First-principles data

crystal, symmetry, case, method, remark, theoretical band gap [eV]
tetragonal ordered Sr0.5Ca0.5MoO4, I-4, -, DFT-LDA, -, 3.32
GdTe3, Cmcm, "sheet, 2 layers", HSE06+D3(BJ), -, 0.00
(11-20)-oriented rhombohedral Br6 Sn1 Zr1 surface, R-3, 13.6-Å-thick slab, HISS, "doubtful: the cells may differ in a second way, such as a distortion that only some of them made, so their differences needn't come from the stated change", 3.66
(010)-oriented orthorhombic Co4 Fe4 Ni1 Pt1 surface, Amm2, 7.2-Å-thick slab, HSE06 hybrid DFT, -, 0.00
trigonal Cr2 Mn1, P-3m1, -, HISS, -, 0.00
monoclinic Ba4 P1 Pt1, C2/c, -, r2SCAN meta-GGA, -, 0.00
(11-20)-oriented trigonal ordered Ga0.5Al0.5P0.75As0.25 surface, P3m1, 7.8-Å-thick slab, DFT-LDA, -, 1.72
(100)-oriented monoclinic Mg4 Ni1 O5 surface, C2/m, 8.6-Å-thick slab, DFT (PBEsol), -, 0.00